Formula & Symmetry & Theory & Remark & Total-energy difference E − E(ordered P$\bar{4}$m2) [meV per atom] \\
\hline
Ti$_2$Rh$_2$Co$_2$ZnAl & Imma, #74 & HSE06 hybrid DFT & doubtful: it includes the strain energy of another functional's geometry & -5.533 \\